DFT results

Task: estimate the HSE06 result for Ga on Mg's site next to Li on Mg's site in MgO (space group Fm-3m) (charge -1, spin 1/2, about C2v symmetry, nucleus: Mg with 6 O at 2.05 to 2.11 Å, 4.23 Å from the atom with the most spin, mean of 2 alike) (remark: this charge is never the stable one; the isotropic part lacks core polarization).
Answer: isotropic ²⁵Mg hyperfine coupling a -6.91 MHz and axial ²⁵Mg hyperfine coupling b (A∥ = a + 2b) -0.32 MHz